Relaxed structures from a DFT study of these cases:
- a 2-atom Zn cluster on hydroxylated α-Al2O3(0001), with 15.3 bridging OH per nm²
- a single Zn adatom on hydroxylated α-Al2O3(0001), with 15.3 bridging OH per nm²
- a 3-atom Zn cluster on hydroxylated α-Al2O3(0001), with 15.3 bridging OH per nm²
- a 4-atom Zn cluster on hydroxylated α-Al2O3(0001), with 15.3 bridging OH per nm²
- a 5-atom Zn cluster on hydroxylated α-Al2O3(0001), with 15.3 bridging OH per nm²
- a 6-atom Zn cluster on hydroxylated α-Al2O3(0001), with 15.3 bridging OH per nm²

They can include metastable forms and reference structures, such as a clean host or a free molecule. Learned potentials proposed many of the starting structures, and made any amorphous part.

A slab (Al49H21O84Zn6), relaxed in PBEsol with the first 35 atoms held:
160
Lattice="12.5758 0 0 -6.2879 10.891 0 0 0 26" pbc="T T F"
Al 0.001 0 2
Al 8.085 1.556 2
Al 3.594 3.112 2
Al -0.897 4.668 2
Al 7.187 6.224 2
Al 2.696 7.78 2
Al -1.796 9.336 2
O 11.002 0.59 2.137
O 1.299 1.069 2.137
O 3.871 1.453 2.137
O 6.511 2.146 2.137
O 9.383 2.625 2.137
O -0.621 3.009 2.137
O 2.019 3.702 2.137
O 4.892 4.181 2.137
O 7.464 4.565 2.137
O -2.472 5.258 2.137
O 0.401 5.737 2.137
O 2.972 6.121 2.137
O 5.612 6.814 2.137
O -4.091 7.293 2.137
O -1.519 7.677 2.137
O 1.121 8.369 2.137
O 3.994 8.848 2.137
O 6.565 9.233 2.137
O -3.37 9.925 2.137
O -0.498 10.404 2.137
O 2.074 10.788 2.137
Al 5.39 1.038 3.002
Al 0.899 2.594 3.002
Al 8.984 4.149 3.002
Al 4.492 5.705 3.002
Al 0.001 7.261 3.002
Al -4.49 8.817 3.002
Al 3.594 10.373 3.002
Al 2.695 0.52 3.293
Al 10.78 2.074 3.292
Al 6.289 3.63 3.294
Al 1.798 5.187 3.293
Al -2.694 6.742 3.291
Al 5.389 8.299 3.293
Al 0.9 9.854 3.292
O 4.273 0.067 4.29
O 6.786 0.556 4.287
O 9.599 0.932 4.287
O -0.217 1.624 4.287
O 2.298 2.114 4.288
O 5.107 2.488 4.29
O 7.868 3.178 4.288
O 10.38 3.67 4.286
O 0.618 4.045 4.288
O 3.377 4.735 4.291
O 5.887 5.226 4.288
O 8.703 5.601 4.288
O -1.114 6.291 4.288
O 1.399 6.779 4.288
O 4.212 7.155 4.291
O 6.969 7.846 4.29
O -3.094 8.338 4.29
O -0.281 8.711 4.287
O 2.479 9.402 4.288
O 4.992 9.892 4.287
O -4.772 10.266 4.291
Al 12.574 0.001 5.164
Al 8.085 1.554 5.167
Al 3.594 3.112 5.17
Al -0.896 4.666 5.161
Al 7.187 6.221 5.158
Al 2.697 7.778 5.166
Al -1.793 9.335 5.157
Al 5.388 1.038 5.623
Al 0.897 2.596 5.624
Al 8.982 4.146 5.624
Al 4.489 5.705 5.63
Al 0.004 7.258 5.622
Al -4.496 8.821 5.623
Al 3.589 10.374 5.624
O 8.359 0.121 6.481
O 11.186 0.477 6.482
O 1.109 0.961 6.476
O 3.869 1.67 6.491
O 6.694 2.031 6.485
O 9.198 2.518 6.484
O -0.625 3.232 6.479
O 2.206 3.59 6.487
O 4.708 4.073 6.489
O 7.454 4.785 6.468
O -2.28 5.149 6.482
O 0.216 5.629 6.489
O 2.973 6.345 6.487
O 5.798 6.706 6.5
O 8.296 7.187 6.483
O -1.525 7.891 6.478
O 1.308 8.256 6.481
O 3.807 8.742 6.483
O 6.562 9.45 6.488
O -3.182 9.817 6.498
O -0.684 10.293 6.483
Al 2.681 0.527 7.408
Al 10.779 2.07 7.416
Al 6.292 3.624 7.418
Al 1.804 5.183 7.424
Al -2.7 6.739 7.4
Al 5.378 8.303 7.415
Al 0.908 9.849 7.417
Al -0.912 4.675 7.74
Al 7.173 6.221 7.735
Al -1.801 9.338 7.732
Al 12.552 0.022 7.751
Al 8.061 1.57 7.754
Al 3.575 3.135 7.761
Al 2.674 7.798 7.753
O 6.915 0.439 8.628
H 4.896 0.632 8.616
O 9.606 1.085 8.596
O 2.429 1.998 8.621
O 5.12 2.639 8.6
O -2.057 3.563 8.638
O 0.624 4.195 8.6
O 6.045 5.113 8.649
O 8.729 5.748 8.551
O 1.532 6.668 8.633
H -0.517 6.853 8.634
O 4.222 7.318 8.61
O -2.955 8.233 8.63
H 7.572 8.413 8.626
O -0.264 8.852 8.576
O 5.137 9.775 8.635
O -4.756 10.432 8.587
O 4.126 0.003 8.671
O -0.423 1.551 8.65
H 0.339 2.179 8.668
O 7.667 3.101 8.652
H 8.441 3.713 8.66
O 3.173 4.66 8.663
H 3.933 5.289 8.695
O -1.289 6.228 8.668
O 6.812 7.774 8.67
O 2.279 9.329 8.652
H 3.039 9.959 8.671
H 7.263 0.14 9.485
H 9.774 1.346 9.512
H 2.71 1.752 9.522
H 5.287 2.894 9.518
H -1.665 3.28 9.482
H 0.769 4.453 9.524
H 6.449 4.83 9.489
H 8.882 5.812 9.518
H 1.89 6.394 9.494
H 4.34 7.62 9.528
H -2.596 7.909 9.478
H -0.12 9.034 9.524
H 5.478 9.544 9.521
H -4.648 10.668 9.531
Zn 6.635 7.579 10.939
Zn -2.277 10.726 10.888
Zn -1.355 5.997 11.097
Zn -4.251 9.344 11.621
Zn -3.744 6.63 11.69
Zn -1.51 8.475 11.705

A slab (Al49H21O84Zn6), relaxed in rev-vdW-DF2 with the first 35 atoms held:
160
Lattice="12.5758 0 0 -6.2879 10.891 0 0 0 26" pbc="T T F"
Al 0.001 0 2
Al 8.085 1.556 2
Al 3.594 3.112 2
Al -0.897 4.668 2
Al 7.187 6.224 2
Al 2.696 7.78 2
Al -1.796 9.336 2
O 11.002 0.59 2.137
O 1.299 1.069 2.137
O 3.871 1.453 2.137
O 6.511 2.146 2.137
O 9.383 2.625 2.137
O -0.621 3.009 2.137
O 2.019 3.702 2.137
O 4.892 4.181 2.137
O 7.464 4.565 2.137
O -2.472 5.258 2.137
O 0.401 5.737 2.137
O 2.972 6.121 2.137
O 5.612 6.814 2.137
O -4.091 7.293 2.137
O -1.519 7.677 2.137
O 1.121 8.369 2.137
O 3.994 8.848 2.137
O 6.565 9.233 2.137
O -3.37 9.925 2.137
O -0.498 10.404 2.137
O 2.074 10.788 2.137
Al 5.39 1.038 3.002
Al 0.899 2.594 3.002
Al 8.984 4.149 3.002
Al 4.492 5.705 3.002
Al 0.001 7.261 3.002
Al -4.49 8.817 3.002
Al 3.594 10.373 3.002
Al 2.695 0.52 3.301
Al 10.78 2.075 3.3
Al 6.289 3.631 3.301
Al 1.798 5.187 3.301
Al -2.694 6.742 3.3
Al 5.39 8.299 3.301
Al 0.9 9.854 3.301
O 4.272 0.067 4.301
O 6.788 0.556 4.298
O 9.599 0.934 4.298
O -0.218 1.623 4.298
O 2.299 2.113 4.298
O 5.107 2.49 4.299
O 7.867 3.178 4.3
O 10.382 3.669 4.296
O 0.617 4.046 4.298
O 3.376 4.734 4.3
O 5.89 5.225 4.298
O 8.702 5.603 4.298
O -1.115 6.29 4.3
O 1.4 6.78 4.297
O 4.211 7.157 4.3
O 6.968 7.846 4.301
O -3.092 8.337 4.3
O -0.282 8.713 4.298
O 2.477 9.401 4.299
O 4.994 9.892 4.297
O -4.773 10.268 4.301
Al -0.001 0.001 5.179
Al 8.086 1.554 5.18
Al 3.594 3.112 5.182
Al -0.897 4.666 5.176
Al 7.187 6.222 5.174
Al 2.697 7.778 5.18
Al -1.794 9.335 5.174
Al 5.388 1.039 5.64
Al 0.897 2.595 5.641
Al 8.981 4.147 5.64
Al 4.489 5.706 5.645
Al 0.002 7.259 5.639
Al -4.495 8.82 5.641
Al 3.59 10.373 5.64
O 8.36 0.12 6.503
O 11.186 0.48 6.503
O 1.113 0.962 6.5
O 3.868 1.671 6.509
O 6.694 2.035 6.505
O 9.199 2.519 6.505
O -0.624 3.23 6.502
O 2.205 3.592 6.505
O 4.71 4.075 6.508
O 7.457 4.786 6.495
O -2.284 5.148 6.502
O 0.217 5.631 6.508
O 2.97 6.343 6.506
O 5.797 6.706 6.516
O 8.3 7.189 6.506
O -1.524 7.895 6.501
O 1.306 8.258 6.502
O 3.809 8.742 6.504
O 6.563 9.45 6.51
O -3.186 9.816 6.517
O -0.683 10.297 6.506
Al 2.688 0.524 7.438
Al 10.78 2.071 7.441
Al 6.293 3.626 7.442
Al 1.803 5.183 7.446
Al -2.695 6.739 7.427
Al 5.383 8.3 7.442
Al 0.907 9.851 7.438
Al 12.553 0.022 7.775
Al 8.062 1.574 7.778
Al 3.575 3.136 7.781
Al -0.915 4.68 7.768
Al 7.17 6.23 7.766
Al 2.673 7.798 7.777
Al -1.807 9.345 7.765
O 9.605 1.088 8.629
O 5.119 2.642 8.626
O 0.624 4.197 8.627
O 8.724 5.747 8.592
O 4.219 7.316 8.633
O -0.267 8.856 8.611
O -4.761 10.432 8.628
O 6.915 0.445 8.659
H 4.876 0.624 8.655
O -0.42 1.547 8.685
O 2.425 2.007 8.651
H 0.337 2.175 8.711
O 7.667 3.101 8.686
O 10.516 3.565 8.668
H 8.435 3.716 8.709
O 3.174 4.658 8.692
O 6.035 5.118 8.673
H 3.933 5.284 8.729
O -1.301 6.223 8.691
O 1.529 6.672 8.664
H -0.532 6.842 8.682
O 6.798 7.769 8.701
O -2.957 8.233 8.668
H 7.558 8.4 8.69
O 2.276 9.326 8.685
O 5.125 9.784 8.657
H 3.035 9.952 8.713
O -2.179 10.89 8.695
H 7.26 0.174 9.524
H 9.77 1.341 9.547
H -1.688 3.295 9.523
H 6.404 4.841 9.528
H 8.887 5.876 9.541
H 1.88 6.408 9.53
H -2.582 7.924 9.511
H -0.088 9.059 9.543
H 2.713 1.789 9.554
H 5.282 2.873 9.552
H 0.778 4.436 9.553
H 4.344 7.573 9.561
H 5.428 9.562 9.554
H -4.656 10.711 9.554
Zn 4.077 0.035 11.154
Zn 6.455 7.534 11.187
Zn -1.203 5.84 11.391
Zn -4.291 9.392 11.784
Zn -3.766 6.531 11.881
Zn -1.391 8.501 11.873

A slab (Al49H21O84Zn6), relaxed in PBEsol with the first 35 atoms held:
160
Lattice="12.5758 0 0 -6.2879 10.891 0 0 0 26" pbc="T T F"
Al 0.001 0 2
Al 8.085 1.556 2
Al 3.594 3.112 2
Al -0.897 4.668 2
Al 7.187 6.224 2
Al 2.696 7.78 2
Al -1.796 9.336 2
O 11.002 0.59 2.137
O 1.299 1.069 2.137
O 3.871 1.453 2.137
O 6.511 2.146 2.137
O 9.383 2.625 2.137
O -0.621 3.009 2.137
O 2.019 3.702 2.137
O 4.892 4.181 2.137
O 7.464 4.565 2.137
O -2.472 5.258 2.137
O 0.401 5.737 2.137
O 2.972 6.121 2.137
O 5.612 6.814 2.137
O -4.091 7.293 2.137
O -1.519 7.677 2.137
O 1.121 8.369 2.137
O 3.994 8.848 2.137
O 6.565 9.233 2.137
O -3.37 9.925 2.137
O -0.498 10.404 2.137
O 2.074 10.788 2.137
Al 5.39 1.038 3.002
Al 0.899 2.594 3.002
Al 8.984 4.149 3.002
Al 4.492 5.705 3.002
Al 0.001 7.261 3.002
Al -4.49 8.817 3.002
Al 3.594 10.373 3.002
Al 2.694 0.52 3.293
Al 10.78 2.075 3.292
Al 6.288 3.631 3.294
Al 1.798 5.187 3.294
Al -2.694 6.742 3.292
Al 5.389 8.299 3.293
Al 0.9 9.854 3.292
O 4.273 0.068 4.291
O 6.785 0.557 4.288
O 9.598 0.933 4.285
O -0.217 1.625 4.285
O 2.298 2.113 4.289
O 5.106 2.488 4.292
O 7.866 3.179 4.29
O 10.38 3.669 4.286
O 0.617 4.045 4.287
O 3.377 4.736 4.291
O 5.889 5.226 4.291
O 8.702 5.601 4.287
O -1.115 6.291 4.289
O 1.399 6.78 4.287
O 4.212 7.155 4.29
O 6.969 7.847 4.291
O -3.095 8.338 4.29
O -0.28 8.713 4.286
O 2.477 9.402 4.288
O 4.991 9.891 4.286
O -4.772 10.267 4.291
Al 12.573 0.001 5.161
Al 8.085 1.554 5.165
Al 3.592 3.113 5.17
Al -0.897 4.666 5.166
Al 7.189 6.224 5.16
Al 2.697 7.777 5.165
Al -1.793 9.334 5.153
Al 5.387 1.04 5.624
Al 0.894 2.597 5.623
Al 8.981 4.148 5.623
Al 4.49 5.705 5.63
Al 0.002 7.257 5.623
Al -4.494 8.82 5.626
Al 3.589 10.374 5.623
O 8.357 0.122 6.479
O 11.186 0.483 6.472
O 1.106 0.96 6.475
O 3.867 1.668 6.496
O 6.692 2.033 6.487
O 9.194 2.518 6.481
O -0.624 3.234 6.479
O 2.207 3.59 6.484
O 4.707 4.072 6.49
O 7.459 4.789 6.478
O -2.289 5.145 6.484
O 0.216 5.629 6.483
O 2.973 6.344 6.487
O 5.797 6.707 6.502
O 8.299 7.187 6.487
O -1.525 7.898 6.471
O 1.306 8.255 6.483
O 3.804 8.739 6.478
O 6.56 9.45 6.488
O -3.182 9.824 6.498
O -0.684 10.297 6.488
Al 2.672 0.527 7.407
Al 10.778 2.074 7.409
Al 6.29 3.626 7.418
Al 1.799 5.183 7.417
Al -2.689 6.734 7.417
Al 5.374 8.303 7.418
Al 0.911 9.851 7.412
Al 12.544 0.021 7.745
Al 7.175 6.228 7.736
Al -1.797 9.331 7.721
Al 8.062 1.578 7.753
Al 3.572 3.133 7.761
Al -0.921 4.688 7.752
Al 2.672 7.796 7.752
O 6.92 0.442 8.636
H 4.899 0.64 8.634
O 9.604 1.085 8.591
O -0.424 1.55 8.65
O 2.42 1.997 8.612
O 5.118 2.636 8.601
O 10.517 3.553 8.635
O 0.622 4.196 8.598
O 8.713 5.757 8.597
O 1.542 6.662 8.645
O 4.22 7.326 8.621
O -2.957 8.239 8.617
H 7.564 8.429 8.618
O -0.265 8.852 8.583
O 2.277 9.332 8.65
O 5.105 9.786 8.598
O -4.766 10.43 8.595
H 0.338 2.179 8.659
O 7.665 3.107 8.655
H 8.435 3.725 8.675
O 3.172 4.659 8.664
O 6.038 5.118 8.65
H 3.936 5.283 8.695
O -1.319 6.219 8.65
H -0.557 6.844 8.673
O 6.809 7.784 8.668
H 3.043 9.956 8.655
O -2.152 10.889 8.68
H 7.319 0.138 9.469
H 9.784 1.334 9.509
H 2.621 1.786 9.543
H 5.275 2.892 9.521
H -1.65 3.25 9.462
H 0.786 4.476 9.51
H 6.456 4.807 9.473
H 8.866 6.001 9.524
H 1.966 6.359 9.466
H 4.337 7.657 9.528
H -2.632 7.974 9.496
H -0.09 9.055 9.513
H 5.327 9.608 9.539
H -4.692 10.692 9.537
Zn -2.527 10.565 10.724
Zn 6.779 7.477 10.909
Zn 6.128 9.754 11.825
Zn -3.832 8.709 11.997
Zn 1.938 0.453 12.295
Zn -2.34 10.334 13.268

A slab (Al49H21O84Zn6), relaxed in rev-vdW-DF2 with the first 35 atoms held:
160
Lattice="12.5758 0 0 -6.2879 10.891 0 0 0 26" pbc="T T F"
Al 0.001 0 2
Al 8.085 1.556 2
Al 3.594 3.112 2
Al -0.897 4.668 2
Al 7.187 6.224 2
Al 2.696 7.78 2
Al -1.796 9.336 2
O 11.002 0.59 2.137
O 1.299 1.069 2.137
O 3.871 1.453 2.137
O 6.511 2.146 2.137
O 9.383 2.625 2.137
O -0.621 3.009 2.137
O 2.019 3.702 2.137
O 4.892 4.181 2.137
O 7.464 4.565 2.137
O -2.472 5.258 2.137
O 0.401 5.737 2.137
O 2.972 6.121 2.137
O 5.612 6.814 2.137
O -4.091 7.293 2.137
O -1.519 7.677 2.137
O 1.121 8.369 2.137
O 3.994 8.848 2.137
O 6.565 9.233 2.137
O -3.37 9.925 2.137
O -0.498 10.404 2.137
O 2.074 10.788 2.137
Al 5.39 1.038 3.002
Al 0.899 2.594 3.002
Al 8.984 4.149 3.002
Al 4.492 5.705 3.002
Al 0.001 7.261 3.002
Al -4.49 8.817 3.002
Al 3.594 10.373 3.002
Al 2.695 0.52 3.301
Al 10.78 2.075 3.301
Al 6.289 3.631 3.303
Al 1.798 5.187 3.302
Al -2.694 6.742 3.301
Al 5.39 8.298 3.302
Al 0.9 9.854 3.3
O 4.273 0.067 4.301
O 6.788 0.557 4.298
O 9.599 0.934 4.296
O -0.217 1.623 4.296
O 2.299 2.112 4.298
O 5.107 2.489 4.301
O 7.866 3.178 4.301
O 10.381 3.669 4.297
O 0.617 4.046 4.297
O 3.377 4.734 4.3
O 5.891 5.225 4.3
O 8.701 5.602 4.298
O -1.116 6.289 4.299
O 1.4 6.78 4.297
O 4.211 7.156 4.299
O 6.969 7.846 4.301
O -3.093 8.337 4.299
O -0.28 8.714 4.296
O 2.477 9.401 4.298
O 4.993 9.891 4.296
O -4.772 10.268 4.301
Al 12.574 0 5.175
Al 8.087 1.554 5.181
Al 3.593 3.112 5.183
Al -0.897 4.666 5.181
Al 7.189 6.223 5.177
Al 2.698 7.777 5.18
Al -1.793 9.334 5.169
Al 5.389 1.04 5.64
Al 0.895 2.596 5.64
Al 8.981 4.148 5.642
Al 4.49 5.705 5.645
Al 0.002 7.257 5.64
Al -4.494 8.819 5.644
Al 3.591 10.372 5.64
O 8.36 0.12 6.501
O 11.186 0.484 6.493
O 1.111 0.961 6.496
O 3.868 1.667 6.514
O 6.694 2.035 6.507
O 9.198 2.518 6.504
O -0.624 3.231 6.502
O 2.206 3.591 6.503
O 4.71 4.072 6.508
O 7.46 4.788 6.502
O -2.289 5.146 6.506
O 0.218 5.629 6.505
O 2.971 6.341 6.506
O 5.797 6.705 6.517
O 8.301 7.188 6.509
O -1.523 7.897 6.494
O 1.306 8.257 6.502
O 3.808 8.738 6.499
O 6.562 9.45 6.508
O -3.182 9.822 6.515
O -0.681 10.297 6.507
Al 2.679 0.524 7.433
Al 10.781 2.072 7.438
Al 6.293 3.628 7.444
Al 1.8 5.183 7.442
Al -2.69 6.736 7.443
Al 5.382 8.298 7.444
Al 0.911 9.851 7.437
Al 12.551 0.019 7.77
Al 8.064 1.577 7.781
Al 3.574 3.133 7.785
Al -0.919 4.686 7.779
Al 7.17 6.237 7.77
Al 2.674 7.795 7.777
Al -1.799 9.335 7.751
O 9.606 1.087 8.625
O 2.419 2.001 8.641
O 5.117 2.635 8.631
O 0.624 4.197 8.629
O 8.711 5.762 8.63
O 4.216 7.318 8.642
O -0.264 8.857 8.614
O 5.103 9.791 8.627
O -4.762 10.429 8.628
O 4.13 -0.001 8.701
O 6.921 0.444 8.665
H 4.888 0.64 8.653
O -0.42 1.543 8.684
H 0.34 2.169 8.705
O 7.667 3.103 8.687
O 10.516 3.557 8.665
H 8.43 3.723 8.72
O 3.174 4.657 8.693
O 6.027 5.118 8.668
H 3.935 5.28 8.732
O -1.315 6.214 8.685
O 1.536 6.668 8.67
H -0.552 6.835 8.714
O 6.788 7.775 8.704
O -2.949 8.238 8.655
H 7.541 8.414 8.696
O 2.28 9.326 8.683
H 3.044 9.947 8.702
H 7.285 0.167 9.521
H 9.781 1.317 9.548
H -1.687 3.278 9.516
H 0.788 4.454 9.547
H 6.39 4.845 9.527
H 1.921 6.391 9.517
H -2.616 7.968 9.528
H -0.081 9.046 9.545
H 2.625 1.803 9.571
H 5.276 2.875 9.556
H 8.871 5.979 9.56
H 4.342 7.602 9.562
H 5.319 9.606 9.559
H -4.667 10.692 9.562
Zn -2.364 10.61 10.886
Zn 6.666 7.279 11.209
Zn 5.751 9.718 12.022
Zn -3.819 8.724 12.068
Zn 1.789 0.529 12.19
Zn -2.579 10.46 13.598
